DFT results

Q: What does BEEF-vdW give for a neutral Mg-on-Cd antisite in MgCdZn2O4 in Cmmm (32-atom cell, from the pure elements) (remark: doubtful: it includes the strain energy of another functional's geometry)?
A: The defect formation energy is -4.05 eV.

Q: What does optB88-vdW give for the Si_Mg[0] defect in Mg2LaSi2 in #123 (pure-element reservoirs, 40-atom supercell) (remark: doubtful: it includes the strain energy of another functional's geometry)?
A: The defect formation energy is 1.27 eV.

Q: What does DFT-HSE06 give for a neutral Fe vacancy in Na2NiFeF7 in Imma (44-atom cell, from the pure elements) (remark: not the ground state; doubtful: it includes the strain energy of another functional's geometry)?
A: The defect formation energy is 11.93 eV.

Q: What does BLYP give for the Te_Se[0] defect (site 2 of 3) in CdHg4Se3Te2 in #8 (pure-element reservoirs, 30-atom supercell)?
A: The defect formation energy is 0.19 eV.

Task: estimate the DFT-r2SCAN result for the Va_Pb[0] defect in rocksalt PbTe (32-atom simulation cell, Te-rich chemical potentials) (remark: doubtful).
Answer: defect formation energy 1.38 eV

Task: estimate the DFT-PBEsol result for the Va_Cd[0] defect (site 1 of 5) in Pb2Cd5Te7 in #1 (pure-element reservoirs, 28-atom supercell).
Answer: defect formation energy 1.86 eV

Task: estimate the DFT-HSE06 result for the Se_Zn[0] defect (site 4 of 5) in Hg3Zn5S3Se5 in #156 (pure-element reservoirs, 48-atom supercell).
Answer: defect formation energy 3.38 eV

Task: estimate the DFT-r2SCAN result for a neutral Si vacancy (site 1 of 13) in Sn3Si13 in R3m (48-atom cell, Si-rich).
Answer: defect formation energy 1.45 eV

Task: estimate the DFT-r2SCAN result for the Ti_Sb[0] defect in Ti4SiC2Sb in #187 (pure-element reservoirs, 32-atom supercell).
Answer: defect formation energy 0.24 eV

Task: estimate the DFT-r2SCAN result for a neutral O interstitial in LaPdAl11 in P-1 (26-atom cell, from the pure elements).
Answer: defect formation energy -4.09 eV

Task: estimate the MACE-MPA-0+D3(BJ) (machine-learned potential) result for the Va_Ba[0] defect in barite (BaSO4) (pure-element reservoirs, 48-atom supercell).
Answer: defect formation energy 10.31 eV

Q: What does r²SCAN+rVV10 give for a neutral Ni-on-Mo antisite in MoNiB2 in Pnma (32-atom cell, from the pure elements)?
A: The defect formation energy is 2.12 eV.

Q: What does PET-MAD-S 1.6 (machine-learned potential) give for the Va_Pt[0] defect (11-fold site) in Pt5PbSi in #123 (pure-element reservoirs, 28-atom supercell)?
A: The defect formation energy is 1.08 eV.

Task: estimate the SevenNet-0 (machine-learned potential) result for a neutral Ga vacancy (5-fold site) in Sr2Pt4Ga3As in C222 (30-atom cell, from the pure elements) (remark: doubtful: it relaxed to a cell whose proportions differ from the given one's by over 8%).
Answer: defect formation energy 2.00 eV

Q: What does HSE06+D3(BJ) give for the Va_O[0] defect (5-fold site) in MgSnO2 in #39 (pure-element reservoirs, 32-atom supercell) (remark: doubtful: it includes the strain energy of another functional's geometry)?
A: The defect formation energy is 5.66 eV.

Q: What does DFT (LDA) give for the Va_Si[0] defect (site 3 of 5) in ordered Si0.5Ge0.5 in #44 (32-atom simulation cell, Si-rich chemical potentials)?
A: The defect formation energy is 2.99 eV.

Task: estimate the DFT-PBEsol result for the Y_Te[0] defect in CaYTeSe in #160 (pure-element reservoirs, 28-atom supercell).
Answer: defect formation energy 5.96 eV

Q: What does DFT-HSE06 give for the Va_N[0] defect (next to 6 Zr) in CaZr3N4 in #194 (pure-element reservoirs, 48-atom supercell) (remark: doubtful: it includes the strain energy of another functional's geometry)?
A: The defect formation energy is 3.37 eV.

Task: estimate the DFT-HSE06 result for the La_In[0] defect in La2InSi2 in #127 (pure-element reservoirs, 30-atom supercell) (remark: doubtful: it includes the strain energy of another functional's geometry).
Answer: defect formation energy 0.15 eV

Q: What does DFT-HSE06 give for the Va_Cu[0] defect in RhCu in #129 (32-atom simulation cell, Rh-rich chemical potentials) (remark: doubtful: it includes the strain energy of another functional's geometry)?
A: The defect formation energy is 1.48 eV.

Q: What does SG4 give for a neutral Al vacancy (next to 12 Al) in TaAl7 in Fm-3m (64-atom cell, Al-rich) (remark: doubtful)?
A: The defect formation energy is 0.09 eV.

Task: estimate the DFT-HSE06 result for the Va_O[0] defect (site 4 of 6) in CsAuI4O12 in #5 (pure-element reservoirs, 36-atom supercell) (remark: doubtful: it includes the strain energy of another functional's geometry).
Answer: defect formation energy 1.19 eV

Task: estimate the WC result for a neutral Cd interstitial in Cd6S5Se in Pmmm (24-atom cell, from the pure elements) (remark: doubtful: it includes the strain energy of another functional's geometry).
Answer: defect formation energy 1.49 eV

Q: What does PET-OMat-S (machine-learned potential) give for the Va_Tl[0] defect in LaHg2Tl in #225 (pure-element reservoirs, 32-atom supercell)?
A: The defect formation energy is 0.65 eV.